Calculated properties

compound  space group  system  functional  computed minimum vertical band gap [eV]
In2Ga3AsSb4  Imm2  (100) surface, 4.4 Å film  GGA-PBEsol  0.734
Na5Cl4Br  C2/m  (110) surface, 7.6 Å film  r²SCAN+D4  5.021